| Compound | Space group | Case | Theory | Remark | Result |
|---|---|---|---|---|---|
| monoclinic Al1 Ca1 N3 Si1 | P2$_1$, no. 4 | - | vdW-DF-cx | - | conduction-band effective mass 1.13 m_e |
| rhombohedral Al4 As4 In1 P1 | R3m, no. 160 | -0.75% uniaxial strain parallel to [0001] | r2SCAN | without LO-TO splitting | ω$_{max}$(Γ) 441 cm^-1 |
| triclinic Ga2 S3 Sb2 Se2 Te1 | P1, no. 1 | - | PBEsol | - | conduction-band effective mass 0.30 m_e |
| monoclinic Br4 Ca2 Cd1 I2 | C2/m, no. 12 | - | HSE06+D3(BJ) | - | ΔH$_f$ -1.93 eV atom⁻¹ |
| trigonal Al1 As2 In5 P4 | P3m1, no. 156 | biaxial ε$_∥$ = +0.8%, (0001) plane | HSE06 | - | average volume per atom 26.0 A^3/atom |
| tetragonal Ni1 Rh2 Ti1 | P4/mmm, no. 123 | - | PBEsol | without LO-TO splitting | ω$_{max}$(Γ) 250 cm^-1 |
| LuFCl2 | C2/c | - | HSE06+BSE | doubtful | lowest direct exciton binding energy 0.740 eV; n(589 nm) with excitonic effects 1.995 |
| orthorhombic S1 Se1 Te4 Zn6 | I222, no. 23 | -2.4% (010) biaxial strain, out-of-plane dimension fixed | HSE06 | - | calculated VBM–CBM gap 1.31 eV |